DFT results

Zn8Ta7O24(AsO4) (Cm) by r2SCANh → calculated band gap including spin-orbit coupling 5.00 eV, ρ_calc 6.61 g/cm^3, energy relative to competing phases 93 meV atom⁻¹
Tl24Mg3ZnCl32 (Pm-3m) by HSEsol → calculated band gap including spin-orbit coupling 3.02 eV, ρ_calc 5.21 g/cm^3, energy relative to competing phases 21 meV atom⁻¹
Mg14HgFeSi8O32 (P-1) by r2SCAN+U → calculated band gap including spin-orbit coupling 2.65 eV
Mg16Sn15GeP32 (I-4) by r2SCANh → calculated band gap including spin-orbit coupling 2.28 eV, ρ_calc 3.40 g/cm^3, energy relative to competing phases 1 meV atom⁻¹
SrCd11Zn4Se16 (I-42m) by HSE06 → calculated band gap including spin-orbit coupling 1.65 eV
InGa7Si8O28 (P1) by HSE06 → calculated band gap including spin-orbit coupling 5.53 eV
Zn16GeSi15As16P16 (C2) by r2SCANh → calculated band gap including spin-orbit coupling 1.84 eV, ρ_calc 4.16 g/cm^3, energy relative to competing phases 10 meV atom⁻¹
Sr24AlSb8O3(BO3)7 (P-6m2) by r2SCANh → calculated band gap including spin-orbit coupling 2.70 eV, ρ_calc 4.33 g/cm^3, energy relative to competing phases 20 meV atom⁻¹
CdZn11W12O48 (C2) by r2SCANh → calculated band gap including spin-orbit coupling 4.18 eV, ρ_calc 7.96 g/cm^3, energy relative to competing phases 4 meV atom⁻¹
BiIn31Te32S16 (Cm) by HSEsol → calculated band gap including spin-orbit coupling 1.46 eV, ρ_calc 5.35 g/cm^3, energy relative to competing phases 52 meV atom⁻¹
LuAg8Zn16Ga7S32 (I-42m) by r2SCANh → calculated band gap including spin-orbit coupling 2.71 eV, ρ_calc 4.49 g/cm^3, energy relative to competing phases 28 meV atom⁻¹
Ga24Al7SbN32 (P1) by r2SCANh → calculated band gap including spin-orbit coupling 1.57 eV, ρ_calc 5.61 g/cm^3, energy relative to competing phases 64 meV atom⁻¹
Ag4In4PoO4(SeO4)7 (Cm) by r2SCANh → calculated band gap including spin-orbit coupling 1.41 eV, ρ_calc 5.06 g/cm^3, energy relative to competing phases 56 meV atom⁻¹
Sr7Hg8CdS16 (P-1) by HSEsol → calculated band gap including spin-orbit coupling 2.87 eV, ρ_calc 5.56 g/cm^3, energy relative to competing phases 66 meV atom⁻¹
Cu16InGa15Te16S16 (P1) by HSEsol → calculated band gap including spin-orbit coupling 1.58 eV, ρ_calc 5.50 g/cm^3, energy relative to competing phases 40 meV atom⁻¹
AsTeSe (C2/m) by HSE06 → calculated band gap including spin-orbit coupling 0.22 eV
Mg3Te2Se (Cc) by HSE06 → calculated band gap including spin-orbit coupling 2.98 eV
Gd24YGa7O48 (Cm) by HSE06 → calculated band gap including spin-orbit coupling 5.20 eV
Mg24GaAl15N32 (P1) by r2SCANh → calculated band gap including spin-orbit coupling 4.11 eV, ρ_calc 3.23 g/cm^3, energy relative to competing phases 97 meV atom⁻¹
Ca8In16O31Se (R3m) by r2SCANh → calculated band gap including spin-orbit coupling 2.76 eV, ρ_calc 5.65 g/cm^3, energy relative to competing phases 34 meV atom⁻¹
Cu12Nb4Te15Se (R3m) by HSEsol → calculated band gap including spin-orbit coupling 1.41 eV, ρ_calc 6.34 g/cm^3, energy relative to competing phases 0 meV atom⁻¹
SrCa26(O2)27 (I4/mmm) by HSE06 → calculated band gap including spin-orbit coupling 5.01 eV
NaY4Cu3W8O32 (C2) by HSE06 → calculated band gap including spin-orbit coupling 2.48 eV, ρ_calc 7.06 g/cm^3, energy relative to competing phases 43 meV atom⁻¹
Ba8MgSn7O16 (Cm) by r2SCANh → calculated band gap including spin-orbit coupling 1.99 eV, ρ_calc 5.75 g/cm^3, energy relative to competing phases 125 meV atom⁻¹
Ga8Al7BiAs8P8 (P1) by HSEsol → calculated band gap including spin-orbit coupling 0.68 eV, ρ_calc 4.29 g/cm^3, energy relative to competing phases 93 meV atom⁻¹
Pb15Zr16GeO48 (Imm2) by HSE06 → calculated band gap including spin-orbit coupling 3.39 eV, ρ_calc 7.72 g/cm^3, energy relative to competing phases 71 meV atom⁻¹
BiIn24As7O56 (C2) by HSE06 → calculated band gap including spin-orbit coupling 2.32 eV
Ag8Mg16InAl7Te32 (I-42m) by HSEsol → calculated band gap including spin-orbit coupling 2.26 eV, ρ_calc 4.62 g/cm^3, energy relative to competing phases 6 meV atom⁻¹
Ga31O45(BO3) (R3) by B3LYP → calculated band gap including spin-orbit coupling 4.42 eV, ρ_calc 6.18 g/cm^3, energy relative to competing phases 78 meV atom⁻¹
Pm16TeSe7O48 (P-1) by HSE06 (remark: 4f levels left out) → calculated band gap including spin-orbit coupling 4.79 eV
Ba12Sr4MnTi15O48 (Cm) by r2SCANh → calculated band gap including spin-orbit coupling 3.40 eV, ρ_calc 5.77 g/cm^3, energy relative to competing phases 13 meV atom⁻¹
Ag8Al7O12(AsO4) (P1) by r2SCANh → calculated band gap including spin-orbit coupling 2.07 eV, ρ_calc 5.66 g/cm^3, energy relative to competing phases 125 meV atom⁻¹